Q: What does GGA-PBEsol give for a single Sb adatom on Cu(111) (remark: the same calculation in r2SCAN+rVV10 missed its lab check on barriers)?
A: The hopping barrier along the easiest diffusion direction is 0.037 eV.

Q: What does r²SCAN+rVV10 give for a single Cu adatom on one layer of pseudomorphic Ir on Ru(0001) (remark: not checked against measurements; the added element's arrangement is assumed)?
A: The hopping barrier along the easiest diffusion direction is 0.135 eV.